Computed values

TlNi₃ScHf₃Te₈ [Pm] by r2SCAN -> bulk modulus 23 GPa